Computed values

the reaction Al(N(CH3)2)F* → AlF* + N(CH3)2* on Al-terminated NiAl(100) by rev-vdW-DF2 => length of the breaking Al-N bond in the transition state 3.00 angstrom, imaginary frequency of the transition state (magnitude, rigid slab) 135 cm^-1, net Bader charge of the adsorbate at the transition state -1.12 e, E_ZPE(TS) − E_ZPE(IS) -0.06 eV